## wurtzite GaN [P63mc], W on Ga's site, charge +2, spin 1/2, about Cs symmetry, nucleus: Ga with 4 N at 1.93 to 2.03 Å, 3.28 Å from the atom with the most spin
r²SCAN on HSE06 geometries results
quadrupole coupling eQVzz/h of ⁶⁹Ga: 23.2 MHz
net spin on the atom (in its Voronoi cell): 0.017 electrons